Calculated properties

optB88-vdW//r²SCAN+rVV10 gives the reaction BuPO3H2 → C4H10O3P* + H* (by C-H scission; BuPO3H2 = butylphosphonic acid) on clean molybdenum (110) surface (surface cell area 1.12 nm²) (remark: not checked against measurements) a reaction energy to the adsorbed products relative to the separated reactants (annealed surface) of -2.16 eV.

rev-vdW-DF2 predicts that the reaction Ru(CH2CHCHCH2)(PhEt)* + O* → Ru(CH2CHCHCH)(PhEt)* + OH* on Ru(10-11) (PhEt: ethylbenzene) (remark: this method puts whole depositions too far uphill) has a ΔE of reaction with adsorbates at infinite separation of 0.53 eV.